| crystal | space group | system | functional | formation enthalpy [eV per atom] |
|---|---|---|---|---|
| Ag₂TiTeO₆ | R3, #146 | - | r2SCAN+rVV10 | -1.52 |
| SrMg15C8 | F-43m | - | r2SCANh | 0.26 |
| LiHf₂N₃ (lithium hafnium nitride) | Cmcm, #63 | - | r2SCANh | -1.68 |
| Sr₅Ti₅O₁₃ (strontium titanium oxide) | P-1, #2 | - | r2SCAN | -3.23 |
| Ti₄MnRu₃ intermetallic | P4/mmm, #123 | - | r2SCAN | -0.66 |
| SrNi₂Ge (strontium nickel germanide) | P6₃/mmc, #194 | - | r2SCAN | -0.41 |
| NaCuHf₂Se₅ (sodium copper hafnium selenide) | Cmcm, #63 | - | r2SCAN+rVV10 | -1.33 |
| AcPt3 | P63/mmc | - | r2SCAN | -0.97 |
| BiPtS (bismuth platinum sulfide) | P2₁3, #198 | - | r2SCAN+rVV10 | -0.38 |
| MgBe2Se3 | Cc | - | r2SCAN | -1.07 |
| Mn₅Ga₆ intermetallic | C2/m, #12 | without spin polarization | r2SCAN | 0.28 |
| YCI | C2/m, #12 | - | r2SCAN+rVV10 | -1.05 |